First-principles data

PET-OMat-S (machine-learned potential) run on Ta4CP3 in Pm-3m (remark: doubtful: the cell and its end members may not have kept one structure) finished: energy of mixing from TaC and TaP in the Fm-3m structure = 221.9 meV/atom
r2SCAN run on Ta2CP in P4/mmm (remark: doubtful: it includes the strain energy of another functional's geometry) finished: energy of mixing from TaC and TaP in the Fm-3m structure = 341.6 meV/atom